* PdNiSb (F-43m): MACE-MPA-0 (machine-learned potential) (remark: without LO-TO splitting) highest Γ-point phonon frequency 197 cm-1
* EuPdP (P63/mmc, No. 194): DFT (r2SCAN) density of states N(E) averaged over approximately EF ± 0.2 eV 1.478 states/eV per atom, spin polarisation of the electronic states near the Fermi level 85.40 %, largest atomic spin magnetic moment 6.705 μ_B